| compound | space group | method | volume per atom [Å³/atom] |
|---|---|---|---|
| orthorhombic W₂TiIrO₈ | Cmm2 | r2SCAN meta-GGA | 11.0 |
| tetragonal NbP₄ | P4/mmm | PW91 | 16.8 |